Formula & Space group & Case & Theory & Remark & ω_max(Γ) [cm⁻¹] \\
\hline
RbS4TlY2 & P-6m2 & - & r2SCAN & without LO-TO splitting & 312 \\
Al2As3In2P & P-4m2 & - & PBEsol+D3(BJ)-ATM & without LO-TO splitting & 375 \\
Zr2AuZn & Cmmm & - & HSE06 & without LO-TO splitting & 229 \\
GaIn2N5Y2 & R-3m & - & PBEsol & without LO-TO splitting & 577 \\
AgAuLa2 & R-3m & - & HSE06 & without LO-TO splitting & 109 \\
Ag4AuSn & C2/m & - & PBEsol & without LO-TO splitting & 154 \\
GePd4 & Cmmm & - & HSE06 & without LO-TO splitting & 242 \\
Al2CaS4 & R-3m & +3% [1-100]/[0001] shear strain & rVV10 & without LO-TO splitting & 567 \\